{"compound": "Mo(110) with a terrace F coverage of 8.0 nm⁻²", "system": "etch step *MoF5 + *F → MoF6(g) (the Mo is an adatom, and takes F from the terrace), surface area of 1.12 nm² per cell", "method": "rev-vdW-DF2//r2SCAN+rVV10", "remark": "not checked against measurements", "ΔE to the separated products [eV]": 3.82}
{"compound": "the reaction CH2OH* → HCHO* + H* on Al-terminated D023-ZrAl3(110)", "method": "r2SCAN+rVV10//rev-vdW-DF2", "remark": "not checked against measurements", "ΔE of reaction with adsorbates at infinite separation [eV]": -0.26}
{"compound": "amorphous Hf2Si2O5N2", "system": "reaction Hf-O + HCl → Hf-Cl + H-O of one molecule with one Hf-O bond, lowest found in a search over such bonds", "method": "PBE0-D3(BJ) on r2SCAN+rVV10 geometries", "remark": "the same calculation in r2SCAN+rVV10 missed its lab check on reaction energies; a learned potential made the glass; the search is unsure in glasses with a metal; the attacked bond doesn't fully break", "ΔE_rxn (vs. free molecule + empty glass, negative = favourable) [eV]": -1.89}
{"compound": "AlN(10-10) with NH2 and H coadsorbed on all surface Al and N sites, respectively (one per site)", "system": "reaction N-AlMeCl* + NH2 → N-AlCl(NH2)* + Me (ligand's substitution by a radical; following N-H* + AlMe2Cl → N-AlMeCl* + CH4; the grafted Al is bonded to one N and one NH2 of the surface), in-plane supercell area of 0.93 nm²", "method": "RPBE//r2SCAN+rVV10", "remark": "not checked against measurements", "net energy change from isolated reactants to isolated products [eV]": -1.12, "ΔE_rxn from separated reactants to products still adsorbed on the surface [eV]": -1.04, "E_des of the gas-phase product [eV]": -0.08}
{"compound": "splitting of surface-bound SiH2Cl2 into adsorbed SiH2Cl and one chlorine adatom on the silicon-terminated (112) face of tetragonal WSi2 precovered with 18.5 tungsten atoms per square nanometer", "system": "in-plane cell area 1.24 nm²", "method": "rev-vdW-DF2", "remark": "not checked against measurements; the surface itself rearranges; an adsorbed state may be short-lived; it may split as it lands; the layer is metastable", "ΔE of reaction with adsorbates at infinite separation [eV]": -1.18}
{"compound": "m-HfO2(-111) carrying 2.3 terminal OH/nm², 2.3 bridging OH/nm² and 2.3 H2O/nm²", "system": "reaction O-H* + ZnEt2 → O-ZnEt* + C2H6 (first ligand exchange), A = 1.31 nm² per surface cell", "method": "HSE06-D3(BJ)//r2SCAN+rVV10", "remark": "not checked against measurements; other bonds change too", "E(separated products) − E(separated reactants) [eV]": -1.31, "reaction energy to the adsorbed product state, referenced to the separated reactants, before desorption [eV]": -1.64, "desorption energy of the gas-phase product [eV]": 0.33}
{"compound": "otherwise unpassivated GaAs(110) surface", "system": "reaction CH3* → CH2* + H* (decomposition of an adsorbed fragment; the group's H moves to a surface Ga atom that is two bonds from its site, and its C atom bonds to a surface As atom that is bonded to its site) at two bonded surface atoms (Ga-CH3 and As-H), A = 1.35 nm² per surface cell", "method": "RPBE//r2SCAN+rVV10", "remark": "not checked against measurements", "net energy change on reaction, ΔE [eV]": 1.41}
{"compound": "α-cristobalite SiO2(101) with 4.9 single Si-OH groups per nm²", "system": "reaction O-MoCl4* + H2O2 → O-MoCl3(OOH)* + HCl (co-reactant's ligand exchange; following O-H* + MoCl5 → O-MoCl4* + HCl; the grafted Mo is bonded to one O of the surface), A = 1.63 nm² per surface cell", "method": "HSE06-D3(BJ)//r2SCAN+rVV10 with a CCSD(T) cluster correction", "remark": "not checked against measurements; other bonds change too", "E(separated products) − E(separated reactants) [eV]": 0.11, "reaction energy to the adsorbed product state, referenced to the separated reactants, before desorption [eV]": -0.20, "desorption energy of the gas-phase product [eV]": 0.32}
{"compound": "reaction Al(N(CH3)2)I2* → Al(N(CH3)2)I* + I* on Al/Cu-terminated θ-CuAl2(101)", "method": "optB88-vdW//rev-vdW-DF2", "remark": "this method puts whole depositions too far uphill", "ΔE of reaction with adsorbates at infinite separation [eV]": 0.07}
{"compound": "amorphous HfSiO4", "system": "reaction Si-O + HBr → Si-Br + H-O of one molecule with one Si-O bond, at one 1.61 Å bond picked for a low transition state, with the attacked Si bonded to 4 O, and the leaving O to 1 Si and 1 Hf at an angle of 109° to the bond", "method": "r2SCAN on r2SCAN+rVV10 geometries", "remark": "the same calculation in r2SCAN+rVV10 missed its lab check on reaction energies; a learned potential made the glass; other bonds change too; the search is unsure in glasses with a metal; the attacked bond doesn't fully break", "ΔE_rxn (vs. free molecule + empty glass, negative = favourable) [eV]": 0.52}
{"compound": "the reaction CH3N(CH3)CH2CHNCH* → N(CH3)2* + CH2CHNCH* on Al-terminated NiAl(100)", "method": "rev-vdW-DF2", "remark": "not checked against measurements", "ΔE of reaction with adsorbates at infinite separation [eV]": -0.60}
{"compound": "pristine (111) facet of bixbyite-phase In2O3", "system": "etch step *InCl2 + HCl(g) → *InCl2-Cl + H (on 1 O) (HCl splitting its H-Cl bond; once the site has reacted with 2 HCl), simulation cell of 1.78 nm²", "method": "RPBE//r2SCAN+rVV10", "remark": "not checked against measurements; other bonds change too; the product isn't quite the equation's; the reference surface relaxed to a lower form", "ΔE (separated reactants → product) [eV]": -0.55}
{"compound": "SiFN(CH3)2* → N(CH3)2* + SiF* on the Mo/Si-terminated tetragonal MoSi2(110) surface", "method": "rev-vdW-DF2", "remark": "not checked against measurements", "ΔE of reaction with adsorbates at infinite separation [eV]": 0.43}
{"compound": "cleavage of chlorine from surface-bound Al(CH2CHCH2)Cl, with Al(CH2CHCH2) and Cl both staying adsorbed, on Ni2Al3(10-11) terminated by aluminum", "method": "optB88-vdW//rev-vdW-DF2", "remark": "this method puts whole depositions too far uphill", "ΔE of reaction with adsorbates at infinite separation [eV]": -0.01}
{"compound": "Ge(110), with one H on each top Ge atom", "system": "etch step (*Ge)(*GeH)GeCl2 + Cl(g) → Ge-Cl-Ge, with the radical bridging the two atoms whose bond has parted (Cl• breaking the Ge-Ge chain bond; once the site has reacted with 1 HCl), 1.36 nm² cell", "method": "r2SCAN+rVV10", "remark": "not checked against measurements; other bonds change too; without the halogen atom's spin-orbit coupling", "ΔE_rxn (separated reactants → product) [eV]": -2.25}
{"compound": "*N2H4 + *I → *NH2NH + *HI over Mo/N-terminated β-phase Mo2N(001)", "method": "r2SCAN+rVV10//rev-vdW-DF2", "remark": "not checked against measurements", "ΔE of reaction with adsorbates at infinite separation [eV]": 1.84}
{"compound": "the reaction cyclo[C(CH2)CCHCHCH]* → cyclo[CCCHCHCH]* + CH2* on Si-terminated ZrSi2(021) (axes c < a < b)", "method": "rev-vdW-DF2", "remark": "not checked against measurements", "ΔE of reaction with adsorbates at infinite separation [eV]": 0.23}
{"compound": "the reaction CH3CH2I* → C2H5* + I* on Ru(0001) precovered with 5.9 CH3 per nm²", "system": "1.02 nm² cell", "method": "RPBE//rev-vdW-DF2", "remark": "not checked against measurements", "ΔE of reaction with adsorbates at infinite separation [eV]": -1.06}
{"compound": "reaction Rh(MeCp)(chd)* → Rh(MeCp)* + chd* on Rh(100)", "system": "chd: 1,3-cyclohexadiene", "method": "optB88-vdW//rev-vdW-DF2", "remark": "this method puts whole depositions too far uphill; an adsorbed state has a lower form, perhaps behind a barrier; a ligand is bound by another atom than usual; an adsorbate's ring lies on the surface, and has nearly left its metal", "ΔE of reaction with adsorbates at infinite separation [eV]": -2.82}
{"compound": "reaction Ni(CH3C(O)CHC(CH2)O)(acac)* → Ni(acac)* + CH3C(O)CHC(CH2)O* on Ni/Si-terminated NiSi(010) (axes b < a < c)", "system": "acac: acetylacetonate", "method": "r2SCAN+rVV10//rev-vdW-DF2", "remark": "this method puts whole depositions too far uphill", "ΔE of reaction with adsorbates at infinite separation [eV]": -1.21}
{"compound": "Si3H8(ads) → SiH3SiH2SiH2(ads) + H(ads) on Si-terminated CoSi2(111), CO-precovered at 3.6 nm⁻²", "system": "in-plane cell area 1.12 nm²", "method": "optB88-vdW//rev-vdW-DF2", "remark": "not checked against measurements", "ΔE of reaction with adsorbates at infinite separation [eV]": -0.44}
{"compound": "Nb2O5 with an amorphous structure", "system": "reaction Nb-O + H2 → Nb-H + H-O of one molecule with one Nb-O bond, lowest identified by screening such bonds", "method": "PBE0-D3(BJ) on r2SCAN+rVV10 geometries", "remark": "the same calculation in r2SCAN+rVV10 missed its lab check on reaction energies; a learned potential made the glass; the search is unsure in glasses with a metal; reducing the cations instead may be far more favourable; the attacked bond doesn't fully break", "ΔE_rxn (vs. free molecule + empty glass, negative = favourable) [eV]": -0.42}
{"compound": "the reaction Si3H8* → SiH3SiH2SiH2* + H* on Si-terminated PtSi(011) (axes b < a < c) precovered with 3.8 CH2CHCH2 per nm²", "system": "1.58 nm² cell", "method": "r2SCAN+rVV10//rev-vdW-DF2", "remark": "not checked against measurements", "ΔE of reaction with adsorbates at infinite separation [eV]": -0.56}
{"compound": "Ni(111) with a terrace Br coverage of 1.2 nm⁻²", "system": "etch step *Ni + *Br → NiBr(g) (the Ni is an adatom, and takes Br from the terrace), surface area of 0.83 nm² per cell", "method": "rev-vdW-DF2//r2SCAN+rVV10", "remark": "not checked against measurements; its electronic state is in doubt; the open-shell product is less sure", "ΔE to the separated products [eV]": 3.45, "desorption energy of the volatile product [eV]": 3.51}
{"compound": "reaction Ir(C2H4)(Cp)* → Ir(Cp)* + C2H4* on Ir(100)", "method": "optB88-vdW//rev-vdW-DF2", "remark": "this method puts whole depositions too far uphill; an adsorbate's ring lies on the surface, and has nearly left its metal", "ΔE of reaction with adsorbates at infinite separation [eV]": -0.36}
{"compound": "reaction SiCl* + H* → HCl* + Si* on Ni-terminated δ-Ni2Si(100) (axes b < a < c) precovered with 15.3 Si per nm²", "system": "in-plane cell area 1.05 nm²", "method": "r2SCAN+rVV10//rev-vdW-DF2", "remark": "not checked against measurements; the surface itself rearranges", "ΔE of reaction with adsorbates at infinite separation [eV]": 1.17}
{"compound": "loss of one F atom from adsorbed SiF2(CH3)2 to the Pt(111) surface, leaving SiF(CH3)2* and F*", "method": "r2SCAN+rVV10//rev-vdW-DF2", "remark": "not checked against measurements", "ΔE of reaction with adsorbates at infinite separation [eV]": 1.00}
{"compound": "C2H5* → CH3CH* + H* on Al/Ru-terminated RuAl(110)", "method": "optB88-vdW//rev-vdW-DF2", "remark": "not checked against measurements", "ΔE of reaction with adsorbates at infinite separation [eV]": -0.27}
{"compound": "a-Si:H with 10 at.% H (H12Si108 model)", "system": "reaction Si-H + NH3 → Si-NH2 + H2 of one molecule with one Si-H bond, one 1.51 Å bond picked to give a low product, attacked Si with 1 H + 3 Si and leaving H with 1 Si", "method": "r2SCAN on r2SCAN+rVV10 geometries", "remark": "the same calculation in r2SCAN+rVV10 missed its lab check on reaction energies; a learned potential made the glass; some cells of the glass have a lower form", "reaction energy (relative to the gas-phase molecule and pristine glass, by-product in the gas phase, negative if exothermic) [eV]": -0.36}
{"compound": "a-SiC:H (42 at.% H, Si40C44H60)", "system": "reaction Si-C + HCl → Si-Cl + H-C of one molecule with one Si-C bond, at one typical 1.92 Å bond of the attacked SiC4 unit, leaving-group C attached to 2 H and 2 Si, its other bonds at 103°, 109° and 120° to this one", "method": "PBE0-D3(BJ) on r2SCAN+rVV10 geometries", "remark": "the same calculation in r2SCAN+rVV10 missed its lab check on reaction energies; the glass is a bond-switching model", "ΔE_rxn (vs. free molecule + empty glass, negative = favourable) [eV]": 1.46}
{"compound": "Br loss from SiBr2N(CH3)2* to give SiBrN(CH3)2* and Br* on Si-terminated C49-TiSi2(021) (a axis shortest, b axis longest)", "method": "optB88-vdW//rev-vdW-DF2", "remark": "not checked against measurements", "ΔE of reaction with adsorbates at infinite separation [eV]": -0.68}
{"compound": "Si3H8(ads) → SiH3SiH2SiH2(ads) + H(ads) on Si-terminated NiSi2(111), PF3-precovered at 1.7 nm⁻²", "system": "in-plane cell area 1.15 nm²", "method": "optB88-vdW//rev-vdW-DF2", "remark": "not checked against measurements; an adsorbed state may be short-lived", "ΔE of reaction with adsorbates at infinite separation [eV]": -0.68}